Computed values

We ran r²SCAN+rVV10 on atomic F adsorbed on bare diamond(100), with symmetric dimers (2×1) (coverage 0.99 per nm²) and found that its adsorbate-induced shift of the vacuum level is 0.15 eV.